Calculated properties

## K3Bi3Te2SSe3 (space group Cm)
PET-OMat-S (machine-learned potential) results
lowest Γ-point phonon frequency excluding acoustic modes (imaginary reported as negative): 41.67 cm-1

## Cu<sub>2</sub>SiS<sub>3</sub> (space group Cmc2<sub>1</sub>, #36)
DFT (PBEsol) results
lowest Γ-point phonon frequency excluding acoustic modes (imaginary reported as negative): 67.45 cm-1
κ<sub>l</sub>,avg (300 K): 6.991 W m-1 K-1
Tr(κ<sub>L</sub>)/3 at 300 K with zero isotopic mass variance: 7.040 W m-1 K-1
observed: thermal conductivity = 2.3 W/(m K) (high-temperature allotrope, polycrystal, 298 K)

## Sr2Ag (space group Pnnm)
hybrid DFT (HSE06) results
lowest Γ-point phonon frequency excluding acoustic modes (imaginary reported as negative): 40.16 cm-1

## Ru<sub>2</sub>CoAl<sub>3</sub> (space group P4/mmm, #123)
DFT (PBEsol) results
density: 7.511 g/cc
average nearest-neighbor distance: 2.528 Å
a: 2.933 Å
lattice parameter c: 8.790 Å
avg. NN distance at the Co site (8 neighbors): 2.502 Å

## ScFBrI (space group R3m, #160)
r2SCAN+rVV10 results
remark: doubtful
conduction-band effective mass: 1.24 m0

## LiAlSnS<sub>4</sub> (space group I-4, #82)
HISS results
conduction-band effective mass: 0.47 m0

## CsCl-type RhIn, -3% biaxial strain in the (001) plane
hybrid DFT (HSE06) results
calculated energy gap: 0.00 eV

## La<sub>3</sub>Bi<sub>2</sub>S (space group Immm, #71)
PET-OMAD-S (machine-learned potential) results
bulk modulus: 55 GPa